crystal; space group; case; method; remark; surface energy [J/m2]
Ba5SSe4 (100) surface; Immm; 4.6 Å film; PBEsol+D3(BJ); doubtful: it includes the strain energy of another functional's geometry; 0.72
Rb2PdO2 (010) surface; Cmc2_1; 11.2 Å film; HSE; -; 0.58
Ca3La2 (11-20) surface; R-3m; 5.6 Å film; BEEF-vdW; doubtful: it includes the strain energy of another functional's geometry; 0.70
Cu8Sn; I4/mmm; (001) surface, 5.6 Å film; HISS; doubtful: it includes the strain energy of another functional's geometry; 1.29
ZnWN2 (11-20) surface; P6_3/mmc; 4.3 Å film; r²SCAN; -; 2.63
TiRu2Ni3Al4; P4mm; (110) surface, 8.4 Å film; GGA-PBEsol; -; 2.08
GdPt2In; P63/mmc; (10-10) surface, 11.8 Å film; r²SCAN; doubtful: it includes the strain energy of another functional's geometry; 1.61
CsCl-type CaPd; Pm-3m; (110) surface, 14.7 Å film; r²SCAN-L; doubtful: it includes the strain energy of another functional's geometry; 0.75